BaAgNiAl5 [C2/m], +0.75% uniaxial strain along [010] by PET-MAD-S 1.6 (machine-learned potential) => total energy per atom referenced to zero strain 0.342 meV atom⁻¹, uniaxial normal stress (compression negative) 0.757 GPa
monoclinic tungsten aluminum oxide (WAlO4) [C2/m], biaxially strained by +3% in the (100) plane by PET-MAD-S 1.6+D3(BJ) (machine-learned potential) => total energy per atom referenced to zero strain 23.02 meV atom⁻¹, mean in-plane stress σ_∥ (positive = tensile) 12.18 GPa
cubic CoNaCs2C6N6 [Fm-3m], biaxially strained by +1.2% in the (001) plane by r2SCAN => total energy per atom referenced to zero strain 0.817 meV atom⁻¹, mean in-plane stress σ_∥ (positive = tensile) 0.714 GPa
tetragonal scandium titanium niobium germanide (Sc2TiNbGe2) [P-4m2], ε_biax = +3% in the (001) plane, all other strains zero by PET-OMAD-S (machine-learned potential) => total energy per atom referenced to zero strain 21.86 meV atom⁻¹, mean in-plane stress σ_∥ (positive = tensile) 6.002 GPa
anticotunnite Li2O, biaxially strained by -3% in the (100) plane by SevenNet-l3i5+D3(BJ) (machine-learned potential) => total energy per atom referenced to zero strain 8.600 meV atom⁻¹, mean in-plane stress σ_∥ (positive = tensile) -6.889 GPa
monoclinic Y5ScNi2Zn4 intermetallic [C2/m], biaxially strained by +3% in the (001) plane by PET-OMAD-S (machine-learned potential) => total energy per atom referenced to zero strain 13.32 meV atom⁻¹, mean in-plane stress σ_∥ (positive = tensile) 3.390 GPa
N-Nb2O5, biaxially strained by -3.6% in the (001) plane by PBEsol (remark: doubtful: the cell isn't fully relaxed) => total energy per atom referenced to zero strain 43.30 meV atom⁻¹, mean in-plane stress σ_∥ (positive = tensile) -13.37 GPa
tetragonal IrTi, -2.4% uniaxial deformation along [001] by TPSS (remark: doubtful) => total energy per atom referenced to zero strain 6.563 meV atom⁻¹
cubic palladium selenide (PdSe2) [Pa-3], under +5.4% shear between [110] and [001] by r²SCAN+SOC => total energy per atom referenced to zero strain 5.195 meV atom⁻¹, shearing stress 1.413 GPa
trigonal Hg3MgSe3Te [P3m1], biaxially strained by -1.5% in the (11-20) plane by PET-MAD-S 1.6+D3(BJ) (machine-learned potential) => total energy per atom referenced to zero strain 2.312 meV atom⁻¹, mean in-plane stress σ_∥ (positive = tensile) -0.842 GPa
laitakarite (Bi4Se3), biaxially strained by -1% in the (10-10) plane by HSE06+D3(BJ) => total energy per atom referenced to zero strain 1.414 meV atom⁻¹, mean in-plane stress σ_∥ (positive = tensile) -0.811 GPa
Ge-III, biaxially strained by -0.5% in the (001) plane by Tersoff (force field) => total energy per atom referenced to zero strain 0.364 meV atom⁻¹, mean in-plane stress σ_∥ (positive = tensile) -0.538 GPa
ZrGeO4 [P4/nbm], +2% biaxial strain in the (001) plane by PET-OMAD-S (machine-learned potential) => total energy per atom referenced to zero strain 10.30 meV atom⁻¹, mean in-plane stress σ_∥ (positive = tensile) 7.817 GPa
tetragonal zirconium selenide (Zr5Se4) [I4/m], -1% uniaxial deformation along [110] by PET-MAD-S 1.6 (machine-learned potential) => total energy per atom referenced to zero strain 0.781 meV atom⁻¹, uniaxial normal stress (compression negative) -1.143 GPa
triclinic hafnium zirconium oxide (HfZr3O8) [P1], biaxially strained by +1.5% in the (001) plane by MACE-MPA-0 (machine-learned potential) => total energy per atom referenced to zero strain 6.996 meV atom⁻¹, mean in-plane stress σ_∥ (positive = tensile) 6.357 GPa
monoclinic C22H12S2 [P2_1], under +4.5% shear between [010] and [100] by SevenNet-0+D3(BJ) (machine-learned potential) => total energy per atom referenced to zero strain 0.483 meV atom⁻¹, shearing stress 0.339 GPa